Computed values

We ran r²SCAN+rVV10 on Ni_Ca in fluorite CaF2 (1 in 8) and found that its net magnetic moment of the simulation cell (spin only) is 2 μ_B and its largest atomic spin magnetic moment is 1.789 μ_B.
When O_N (site 2 of 4) in Al5Ga2N7 in Imm2 (7.14% O) is calculated with optB86b-vdW (remark: doubtful: the moment doesn't fit the electron count, so bands are partly filled on this k-mesh), the net magnetic moment of the simulation cell (spin only) is 0.720 μ_B and the largest atomic spin magnetic moment is 0.024 μ_B.